First-principles data

The Ni_Zn defect in ZnTe was studied in DD-RSH-CAM, where its distance between Ni and its nearest neighbor Te in the 0 charge state equals 2.63 Å, its off-center distance of the Ni dopant, charge state 0 equals 0.10 Å, its distance between Ni and its nearest neighbor Te in the -1 charge state equals 2.57 Å and its off-center distance of the Ni dopant, charge state -1 equals 0.05 Å.